Calculated properties

Crystal, Symmetry, Theory, Remark, ΔE_mix vs. R-3m CdAt2 and R-3m SnAt2 [meV atom⁻¹]
monoclinic CdSnAt4, No. 11, HSE06, doubtful: it includes the strain energy of another functional's geometry, 9.507